We ran HSE06 on r2SCAN geometries on an O atom (bonded to 2 In and 1 Ga; 2.86 Å from the defect) at an O vacancy holding two H (charge 0; as two H on metals; the missing O was bonded to 2 In and 1 Ga; nearest metals In at 2.0 Å, Ga at 2.0 Å, In at 2.9 Å, Ga at 3.6 Å and Ga at 3.9 Å) in amorphous InGaZnO<sub>4</sub> (remark: such values missed their lab check; a learned potential made the glass; includes a lasting rearrangement of the glass) and found that its C_Q(¹⁷O) is 5.43 MHz. When the band of the O-H stretch of weakly hydrogen-bonded OH bonded to Si (one mode per cell) on TMS-functionalized SiO<sub>2</sub>(101) (α-cristobalite, 2.4 OTMS and 2.4 OH per nm²) (simulation cell of 1.6 nm²) is calculated with r2SCAN+rVV10 (remark: such values missed their lab check in r2SCAN+rVV10; one of several forms of this termination), the harmonic frequency ω is 3794 cm⁻¹ and the ν̃_harm with H replaced by ²H is 2763 cm⁻¹.